crystal, symmetry, case, functional, remark, result
MnCoAl₄O₈, "F4̄3m, #216", -, PBEsol, not the ground state; doubtful, hole mass (harmonic mean over directions) 4.158 m_e
C₄H₆N₂Se₃, "P2₁/c, #14", in the C₄H₆N₂S₃ lattice, mBEEF, -, electron effective mass 2.11 electron masses